First-principles data

At the the Bethe-Salpeter equation (on r2SCAN's bands, from G0W0's gap) level, NaSH [R3m] (gap: G0W0) shows a calculated optical gap (first bright exciton, based on the G₀W₀ band gap) of 5.22 eV.